optB88-vdW//rev-vdW-DF2 gives EtCpH adsorbed on Al/Ir-terminated IrAl(110) (EtCpH: 1-ethylcyclopentadiene) (remark: the same calculation in rev-vdW-DF2 missed its lab check) an adsorption energy (negative if bound) of -1.90 eV and a formation energy (against CH4(g) and H2(g)) of 5.18 eV.
ωB97M-V without VV10//ωB97X-D3(BJ) predicts that gaseous [CuCl]2 (name: copper monochloride dimer) has a dipole moment of 0.01 D.
r²SCAN on r²SCAN+rVV10 geometries gives a C atom (in C5H7O; bonded to O and 2 C) of reacted acetylacetone (enol) (split into C5H7O (on Si) and OH (on Si)) on bare Si(100), with buckled dimers (p(2×2)) (coverage 0.85 per nm²) (remark: other products may be lower; less sure, as electrons probably drifted into a level that the hole pulls down) a Bader charge of C (with the core hole, counting its charge) of -0.38 e and an adsorbate's gain of Bader electrons with the core hole (which overstates the charge transfer) of 0.88.
r²SCAN+rVV10 gives tetragonal (P42/nmc) HfO2 with Y on 6.25% of the cation sites and Ta on 6.25% of the cation sites (clamped to the polar phase's (001) plane at -2% biaxial strain, in its own lowest orientation, one quasi-random Hf28Y2Ta2O64 cell) (remark: not checked against measurements; the tetragonal cell is distorted, and is tetragonal only on average) a shortest edge of the pseudocubic cell of 4.929 Å, a middle edge of the pseudocubic cell of 5.134 Å and a longest edge of the pseudocubic cell of 5.262 Å.
rev-vdW-DF2 gives Ta(CH$_{3}$O)$_{3}$* → Ta(CH$_{3}$O)$_{2}$* + CH$_{3}$O* on the N-terminated ε-TaN(10-11) surface (remark: this method missed its lab check) an activation barrier from the adsorbed reactant of 0.55 eV.
ωB97M-V//ωB97X-D3(BJ) predicts that the gas-phase dissociative ionization e⁻ + ReCl4 → ReCl3⁺ + Cl + 2 e⁻ (remark: not checked against measurements) has a thermochemical threshold energy at 0 K of 11.53 eV.
r²SCAN+rVV10 predicts that a pseudomorphic Pt overlayer on Nb(100) (3 monolayers) has a work function of 5.33 eV, a shortest distance from the first layer to substrate Nb of 2.67 Å, a Bader charge per atom of the first layer of -0.86 e, a magnitude of the top layer's Hirshfeld spin moment per atom of 0.00 μB and a top layer's d-band centre relative to the Fermi level of -2.21 eV.
r²SCAN+rVV10 gives Pca2₁ Hf$_{0.5}$Zr$_{0.5}$O$_{2}$ with 6.25% Ga on cation sites, compensated by vacancies on 1.56% of O sites (clamped to the polar phase's (111) plane at -1% biaxial strain, in its own lowest orientation, one quasi-random Hf15Zr15Ga2O63 cell) (remark: not checked against measurements) a shortest edge of the pseudocubic cell of 5.017 Å, a middle edge of the pseudocubic cell of 5.039 Å and a longest edge of the pseudocubic cell of 5.220 Å.
harmonic transition-state theory on r²SCAN+rVV10//rev-vdW-DF2 predicts that the elementary step CF$_{3}$* + * → CF$_{2}$* + F* on Ir(211) (remark: the same calculation in rev-vdW-DF2 missed its lab check on barriers) has a log10 of the forward rate constant in s⁻¹ (200 °C) of 12.0, a log10 of the forward rate constant in s⁻¹ (300 °C) of 12.1, a log10 of the forward rate constant in s⁻¹ (400 °C) of 12.2 and a log10 of the backward rate constant in s⁻¹ (300 °C, per site at unit coverages) of 4.7.
rev-vdW-DF2 gives the band of the O-C stretch of CH3 bonded to O (mixed with the skeletal bend at Hf bonded to five O; the 3rd highest in wavenumber of 3 such; one mode per cell) at the reacting site after the step O-H* + Hf(OMe)4 → O-Hf(OMe)3* + MeOH on α-cristobalite SiO2(101) with 4.9 single silanols per nm² (1.6 nm² cell) (remark: not checked against measurements; the product may have lower forms) an infrared intensity (per cell, field normal to the surface) of 5.4 km/mol.
rev-vdW-DF2 gives Sb-doped Pt(111) (one substitutional dopant, site 2.3 Å below the surface) (remark: this method missed its lab check on pure metals) a substitution energy (Sb taken from gaseous SbH3 minus 3/2 H2, Pt returned to solid Pt) of -2.42 eV and a segregation energy (from the like site 4.6 Å deep, negative if this site is favored) of -0.35 eV.
r²SCAN ΔSCF gives a Zn atom (neighbours O at 1.91, 1.91 and 1.95 Å; nearest metal Zn at 2.82 Å; 2.28 Å from the defect) at an O vacancy (charge +2; the missing O was bonded to 1 Ga and 2 Zn; nearest metals Zn at 2.3 Å, Zn at 2.6 Å, Zn at 2.7 Å, Zn at 2.7 Å and Ga at 3.1 Å) in non-crystalline Ga-Zn oxide of metal composition Ga:Zn = 1:5 (remark: not checked against measurements; a learned potential made the glass; includes a lasting rearrangement of the glass; without the cell's charged background, about 0.2 eV higher per unit of positive charge) a core-level Zn 2p binding-energy shift (relative to its element's mean in the defect-free film) of 0.53 eV.
RPBE//rev-vdW-DF2 gives the reaction SiCl2OH* → SiCl2* + OH* on Mo/Si-terminated tetragonal MoSi2(110) an activation barrier from the adsorbed reactant of 0.49 eV.
r²SCAN-D4//ωB97X-D3(BJ) predicts that the gas-phase dissociative ionization e⁻ + InCl(NEt2) → InCl + NEt2⁺ (rearranged) + 2 e⁻ (remark: not checked against measurements) has a thermochemical threshold energy at 0 K of 5.84 eV.
PBEsol (partly with r²SCAN force constants) + T-matrix and Boltzmann transport gives a Hf-for-C substitution in 4H-CSi (P6$_{3}$mc) (4H polytype, hexagonal (h) C site, neutral, Hf relaxed off the site, like an interstitial beside a vacancy, 1e20 defects/cm³) (remark: the same calculation in r2SCAN missed its lab check; from a small supercell, whose images affect the defect strongly; rough, as it relaxed to another structure than r2SCAN's; that move may be an artifact of one k-point; rough, as its distortion may be an artifact of one k-point) a lattice thermal conductivity at 300 K (perpendicular to c) of 78.0 W/(m K) and a lattice thermal conductivity at 300 K (along c) of 75.2 W/(m K).
GGA-PBEsol predicts that Ag6 cluster on Ti(0001) (lowest form found, unreacted with the surface) (remark: the same calculation in r2SCAN+rVV10 missed its lab check; a larger cell may hold a lower, longer shape; the program warned about an electronic state; the slab's magnetism may be an artefact) has a binding energy per atom against isolated adatoms (positive if bound) of 0.11 eV, an energy to detach one atom as an isolated adatom of 0.20 eV, an energy per atom relative to the bulk metal of -0.31 eV, a binding energy per atom against free atoms (positive if bound) of 3.40 eV, an energy to split into adsorbed clusters of 4 and 2 atoms of 0.25 eV and an energy to split into adsorbed clusters of 3 and 3 atoms of 0.21 eV.